First-principles data

When a Zn atom (bonded to 5 O at 2.02 to 2.27 Å) in amorphous InGaZnO_x (In/Ga/Zn molar ratio 10/1/1) (quenched sample no. 6, free of defects) is calculated with r2SCAN with semicore states (remark: such values missed their lab check; a learned potential made the glass), the QCC C_Q for Zn-67 is 17.7 MHz. When an O atom (neighbours Ga at 1.83 Å (which has 4 O), Ga at 1.86 Å (4 O), In at 2.14 Å (6 O)) in amorphous In-Ga-Zn oxide (In:Ga:Zn = 1:2:1) (defect-free, quenched sample 6, 1 eV broadening, energy scale calibrated to ZnO's measured peak) is calculated with r2SCAN with a full core hole (remark: not checked against measurements; a learned potential made the glass), the peak absorption cross section at the oxygen K edge (1st peak out of 3) is 0.78 Mb, the O K-edge absorption cross section at the 2nd of 3 peaks is 0.97 Mb and the O K-edge XANES peak cross-section (peak 3 of 3) is 0.88 Mb. We ran r2SCAN+rVV10 on GaN with dual cation substitution by Mg (8.33%) and Sn (8.33%) in the layered-hexagonal (h-BN-type) phase, layers held planar (no applied stress, one SQS realization with cell contents Ga$_{40}$Mg$_{4}$Sn$_{4}$N$_{48}$) and found that its average Bader charge per Ga atom is 1.70 e, its average Bader charge per Mg atom is 1.71 e, its average Bader charge per Sn atom is 2.16 e and its average Bader charge per N atom is -1.74 e. When an O atom (bonded to 2 In and 1 Ga; 3.54 Å from the defect) at an O vacancy holding one H (charge +1; as H on metal; the missing O was bonded to 1 In, 2 Ga and 1 Zn; nearest metals Ga at 1.9 Å, In at 2.4 Å, Zn at 2.5 Å, Ga at 2.6 Å and Ga at 3.5 Å) in amorphous InGaZnO_x (In/Ga/Zn molar ratio 3/2/1) is calculated with DFT (r2SCAN) (remark: not checked against measurements; a learned potential made the glass; without the cell's charged background, about 0.2 eV higher per unit of positive charge; with the core hole its sign may differ), the initial-state O 1s binding energy relative to the average for oxygen in the defect-free film is -0.64 eV and the change in the atom's initial-state O 1s binding energy on introducing the defect is 0.00 eV. We ran optB88-vdW//rev-vdW-DF2 on Si$_{3}$H$_{8}$* → SiH$_{3}$SiH$_{2}$* + SiH$_{3}$* on Si-terminated NbSi$_{2}$(10$\bar{1}$2) with 7.8 CH$_{3}$ nm⁻² preadsorbed (slab cell with a surface area of 1.53 nm²) (remark: the same calculation in rev-vdW-DF2 missed its lab check on clean surfaces' barriers; the surface itself rearranges; it may split as it lands; the saddle has no imaginary mode on a rigid slab; the layer rearranges into a higher form than its reference, and a lower one may exist; may include a further rebuilding of the surface; further bonds break past the saddle) and found that its reaction barrier measured from the adsorbed reactant is 1.40 eV. We ran DFT (PBEsol) on cation-deficient wurtzite ZnO with 6.25% of cation sites vacant to compensate Ga on 12.5% of cation sites (no applied stress, one SQS realization with cell contents Zn$_{39}$Ga$_{6}$O$_{48}$) (remark: the same calculation in r2SCAN+rVV10 missed its lab check) and found that its basal-plane high-frequency permittivity ε$_{∞}$,11, 3 ∥ c is 4.79 and its ion-clamped dielectric constant parallel to c is 4.86. We ran HSE06 ΔSCF on r2SCAN+rVV10 geometries on a C atom (in C5H16NSi, which has no bond to the surface; bonded to 3 H and N; one of 2 alike) of reacted SiMe3(NMe2) (turned into C5H16NSi (with H from the slab, with no bond to the surface)) on zinc-blende ZnS(110) with as many H$_{2}$S as top-layer Zn, one in three dissociated to SH and H (surface coverage 0.82 nm⁻²) (remark: its lab check passed, but had no case like this; the surface is metastable, as it has a lower form; other products may be lower) and found that its binding energy E$_{b}$ of the carbon 1s level with respect to the vacuum level of the surface without adsorbates (calibrated to one measured line) is 291.78 eV. We ran hybrid DFT (HSE06) on an extra carbon atom in an interstitial position near the SiO$_{2}$/SiC(1$\bar{1}$00) boundary (4H polytype) (located 1.1 Å inside the amorphous SiO$_{2}$ layer from interface 1, coordinated by 1 C + 1 O at charge +2 and by 1 O at charge -2) (remark: one site in one model; includes a wider rearrangement of the stack; its rebonding leaves an atom further out short of a bond; this method missed its lab check) and found that its effective U for charge state +1 is 1.69 eV, its effective U for charge state 0 is 1.27 eV and its effective U for charge state -1 is 0.70 eV. We ran r2SCAN+rVV10 on zinc- and hafnium-codoped wurtzite Al$_{0.75}$Sc$_{0.25}$N, with 8.33% and 8.33% of cation sites occupied, respectively (zero stress, single Al$_{28}$Sc$_{12}$Hf$_{4}$Zn$_{4}$N$_{48}$ SQS, homogeneous polarization switching via the nonpolar h-BN-like phase) and found that its transition-state volume per cation is 22.39 Å3, its c/a ratio in the transition-state geometry is 1.282 and its calculated bandgap (at the transition state) is 1.81 eV. We ran ωB97M-V//ωB97X-D3(BJ) on the gas-phase addition MoOCl4 + HF → Mo(OH)Cl4F and found that its Eckart κ(T) for the highest transition state at T = 100 °C is 1.9, its Eckart κ(T) for the highest transition state at T = 200 °C is 1.5, its Eckart κ(T) for the highest transition state at T = 300 °C is 1.3 and its Eckart κ(T) for the highest transition state at T = 400 °C is 1.2. When the band of the antisymmetric Mo-O stretch of O bonded to three Mo and Si (the higher in wavenumber of 2 such; one mode per cell) at the reacting site after the step SiMe3(NMe2) → SiMe3* + NMe2* on Mo(110), with half a layer of O in threefold hollows (2×1) (1.1 nm² cell) is calculated with rev-vdW-DF2 (remark: the product may have lower forms), the average length of the bonds undergoing the stretching vibration is 2.144 Å. We ran DFT (PBEsol) on the band of the Al-O stretch of O bonded to Al, Ga and In (mixed with the In-O stretch of O bonded to Al, Ga and In; one mode per cell) at the reacting site before the step O-AlMe(OiPr)* + H2O → O-Al(OH)(OiPr)* + CH4 (earlier: AlMe2(OiPr) monomer binds at O-H and loses Me as CH4) on a-InGaZnO$_{4}$ surface at a coverage of 6.9 OH/nm² (1.2 nm² per periodic cell) (remark: one small patch, and a learned potential made the glass) and found that its average length of the bonds undergoing the stretching vibration is 1.797 Å. We ran rev-vdW-DF2 on the band of the C-H stretch of CH3 bonded to C (the lower in wavenumber of 2 such; 2 modes per cell) at the reacting site after the step SiH3(NiPr2) → SiH3* + NiPr2* on bare Ru(0001) surface (1.0 nm² per periodic cell) (remark: the product may have lower forms) and found that its average length of the bonds undergoing the stretching vibration is 1.114 Å. We ran DD-PBE0 on HSE06 geometries on the Pt interstitial in alpha-gallium nitride (charge +1, spin 1/2, about C1 symmetry, nucleus: N with 3 Ga at 1.90 to 2.10 Å and 1 Pt at 1.95 Å, 1.95 Å from the atom with the most spin) and found that its ¹⁴N Fermi contact hyperfine constant is 11.7 MHz, its ¹⁴N anisotropic hyperfine constant b (A∥ = a + 2b) is 15.8 MHz, its ¹⁴N nuclear quadrupole coupling constant is -1.54 MHz and its atomic spin population (Voronoi partitioning) is 0.309 electrons. When the reaction Rh(CH2CHCH2)2(CH2CHCH)* → Rh(CH2CHCH2)2* + CH2CHCH* on Rh(100) is calculated with r2SCAN+rVV10//rev-vdW-DF2 (remark: the same calculation in rev-vdW-DF2 missed its lab check; a bond is so stretched that an adsorbate may be little more than its pieces; the path may not begin at the reactant's pose), the reaction barrier measured from the adsorbed reactant is 0.18 eV. We ran DFT (r2SCAN) on an O atom (bonded to 4 In; to 3 In without the defect; 2.90 Å from the defect) at interstitial H (charge -1; as a hydroxyl; nearest metals In at 2.6 Å, In at 2.7 Å, In at 2.7 Å, In at 2.7 Å and In at 2.9 Å) in amorphous-phase In$_{2}$O$_{3}$ (remark: not checked against measurements; a learned potential made the glass; it may ionize in a larger cell; metals trap two of the electrons, and in HSE06 such forms are almost never as stable as charge +1; without the cell's charged background, about 0.2 eV higher per unit of positive charge; with the core hole its sign may differ) and found that its initial-state O 1s binding energy relative to the average for oxygen in the defect-free film is 0.28 eV and its change in the atom's initial-state O 1s binding energy on introducing the defect is 0.10 eV. We ran PBEsol on HSE06 geometries on a complex of a F atom occupying an O lattice site and a F atom occupying an O lattice site in ferroelectric orthorhombic hafnium oxide (charge +1, spin 1/2, on the O site with 3 Hf at a mean 2.10 Å and the O site with 3 Hf at a mean 2.10 Å, about C1 symmetry, nucleus: F with 3 Hf at 2.14 to 2.31 Å, part of the defect, 2.31 Å from the atom with the most spin) (remark: this charge is never the stable one; the electron may be partly the host's own; in a test radical the isotropic part was over 25% off the all-electron value) and found that its a$_{iso}$(¹⁹F) is 157 MHz and its ¹⁹F dipolar hyperfine coupling T (A∥ = A$_{iso}$ + 2T) is 29.6 MHz. When interstitial O near the monoclinic HfO$_{2}$(001)/amorphous SiO$_{2}$ interface (2.2 Å into the monoclinic HfO2 from interface 1, bonded to 2 Hf + 1 O at charge +2, bonded to 2 Hf + 1 Si at charge -2) is calculated with HISS (remark: one site in one model; the defect moves or rebonds away from this site; its depth differs with its charge; the same calculation in HSE06 missed its lab check), the +1/0 transition energy with respect to the valence-band top of monoclinic HfO$_{2}$ is 2.53 eV. When an individual sodium atom adsorbed on TiN(111) with a full oxygen adlayer continuing the nitrogen sublattice is calculated with rev-vdW-DF2 (remark: the same calculation in r2SCAN+rVV10 missed its lab check on barriers; an idealized termination), the E$_{d}$ (hopping, easiest direction) is 0.135 eV. We ran LAK on r2SCAN geometries on a Ga atom (bonded to 5 O at 1.86 to 2.05 Å) in amorphous-phase Ga$_{2}$O$_{3}$ (quenched sample no. 7, free of defects) (remark: such values missed their lab check; a learned potential made the glass) and found that its nuclear quadrupole coupling constant C_Q of ⁷¹Ga is -14.3 MHz. We ran DFT (r2SCAN) on a Zn atom (neighbours O at 2.03, 2.03, 2.05 and 2.15 Å; H at 1.76 Å; nearest metal Zn at 2.75 Å; 1.76 Å from the defect) at interstitial H (charge -1; as H on metal; nearest metals Zn at 1.8 Å, Zn at 1.8 Å, Zn at 2.5 Å, Zn at 2.7 Å and In at 3.0 Å) in amorphous InGaZnO_x (In/Ga/Zn molar ratio 1/1/2) (remark: not checked against measurements; a learned potential made the glass; usually not the lowest form at this charge; without the cell's charged background, about 0.2 eV higher per unit of positive charge; with the core hole its sign may differ) and found that its initial-state Zn 1s binding energy relative to the average for zinc in the defect-free film is 0.07 eV and its change in the atom's initial-state Zn 1s binding energy on introducing the defect is -0.11 eV. When Pd_4 cluster on 1L-MoSe$_{2}$ (minimum-energy configuration found, non-reacted with the surface) is calculated with r2SCAN+rVV10 (remark: this method missed its lab check; this method wrongly makes the bulk metal magnetic), the E$_{form}$ per atom (vs. bulk metal) is 1.71 eV. When an O atom (of a hydroxyl; neighbours In at 2.08 Å (which has 5 O), In at 2.24 Å (6 O); H at 0.990 Å; 0.99 Å from the defect) at interstitial H (charge -1; as a hydroxyl; nearest metals In at 2.6 Å, In at 2.6 Å, In at 3.0 Å, In at 3.0 Å and Ga at 3.2 Å) in amorphous In-Ga oxide (In:Ga = 3:1) is calculated with LAK ΔSCF on r2SCAN geometries (remark: a learned potential made the glass; it may ionize in a larger cell; metals trap two of the electrons, and in HSE06 such forms are almost never as stable as charge +1; includes a lasting rearrangement of the glass; without the cell's charged background, about 0.2 eV higher per unit of positive charge), the O 1s core-level binding energy shift relative to the O average in the defect-free film is 1.04 eV. We ran r2SCAN+rVV10 on the reaction Si-O + NH3 → Si-NH2 + H-O of one molecule with one Si-O bond in amorphous Hf2Si2O5N2 (at one 1.61 Å bond picked for a low transition state, with the attacked Si bonded to 3 O and 1 N, and the leaving O to 1 Si and 1 Hf at an angle of 166° to the bond) (remark: a learned potential made the glass; other bonds change too) and found that its ΔZPE of the pre-reaction complex (vs. free molecule + bare glass) is 0.15 eV.